We ran PBEsol on the PbCaGeO₄ (100) surface (Pnma, No. 62) and found that its ionization energy is 5.01 eV.
When the (102) surface of Y2Pd5Si2 (P4/mmm) is calculated with r2SCAN, the surface energy is 1.58 J/m².
When ZrV17B36 (P6/mmm) is calculated with r2SCAN, the magnetic moment is 0.00 μB per atom.
We ran r²SCAN+rVV10 on BaPbSnTeSe2 (Pmn21) and found that its shear modulus is 21 GPa and its Young's modulus is 53 GPa.
When NaNb6Ge6Sb6 (P4/nmm) is calculated with r²SCAN+rVV10, the magnetic moment is 0.00 μB per atom.
When W₂InN₃ (P6̄m2, No. 187) is calculated with r2SCAN, the formation energy is -0.45 eV per atom.
We ran r2SCAN on the (001) surface of Ba8O(O2)7 (C2/m) and found that its ionization energy is 4.48 eV.
We ran r2SCAN on the GaPt₂ (111) surface (Fm3̄m, No. 225) and found that its work function is 5.24 eV.
When ZrCe₂N₃ (P3̄m1, No. 164) is calculated with r2SCAN, the density is 7.86 g/cm³, the energy above competing phases is 23 meV/atom, the cohesive energy is 6.45 eV/atom and the states at Fermi level is 0.52 per eV per atom.
We ran HSE06 on Hf3SiO8 (I-42m) and found that its computed band gap is 6.33 eV.
When Ti₂Sc₂Ba₅O₁₁F₂ (I4/mmm, No. 139) is calculated with r2SCAN, the formation energy is -3.54 eV per atom.
We ran r2SCAN on CdHgMg₂S₄ (I4̄2m, No. 121) and found that its shear modulus is 18 GPa and its Young's modulus is 49 GPa.
When Al₂SiB₂ (P6₃mc, No. 186) is calculated with r2SCAN, the magnetic moment is 0.00 μB per atom.
When the (110) surface of NiFe2O4 (P4122) is calculated with r2SCAN, the surface energy is 1.46 J/m².
When rubidium lead trichloride (Pnma, No. 62) is calculated with PBEsol, the magnetic moment is 0.00 μB per atom.
When Al₂GaNb (I4̄m2, No. 119) is calculated with r2SCAN, the mean energy of a set of vacancies is 1.67 eV.
When Ga₇Ni₈Mn (Pmmm, No. 47) is calculated with r2SCAN, the density is 8.78 g/cm³, the energy above competing phases is 34 meV/atom, the cohesive energy is 4.14 eV/atom and the states at Fermi level is 0.46 per eV per atom.
We ran r2SCAN on Ti₂₀La₃N₃₀ (P2/m, No. 10) and found that its volume is 12.4 Å³ per atom.
When the Zn₂Ni₂Ge (011̄2) surface (P3̄m1, No. 164) (no spin) is calculated with r2SCAN, the work function is 4.55 eV.
We ran r²SCAN+rVV10 on thallium niobate (P2₁/c, No. 14) and found that its formation energy is -2.35 eV per atom.
When GaCu₆Ge (P6̄m2, No. 187) is calculated with r2SCAN, the density is 8.87 g/cm³, the energy above competing phases is 16 meV/atom, the cohesive energy is 3.80 eV/atom and the states at Fermi level is 0.30 per eV per atom.
We ran PBEsol on Mo2N3 (Cmcm) and found that its volume is 10.6 Å³ per atom.
We ran the study of a defect (r²SCAN+rVV10, against HSE06's band edges, with one trapped carrier's self-interaction removed) on Ge on As's site in LiAl5As4Se2 (Pmc21) and found that its defect's formation energy in mid-gap, under the growth that favours it is 0.30 eV.
When Sn₅Ru₈Nb₃Sr₂K (P4/mmm, No. 123) is calculated with r²SCAN+rVV10, the volume is 21.7 Å³ per atom.